Computed values

compound	system	functional	remark	thermochemical threshold energy at 0 K [eV]
gas-phase dissociative electron attachment e⁻ + InEt2(hmds) → InEt(hmds) + C2H5⁻	hmds: bis(trimethylsilyl)amido	PBE0-D3(BJ)//ωB97X-D3(BJ)	not checked against measurements	2.74
formation of the PtCl(CO)2⁺/Cl⁻ ion pair in electron collisions with free PtCl2(CO)2 molecules	-	PBE0-D3(BJ)//ωB97X-D3(BJ)	not checked against measurements	8.26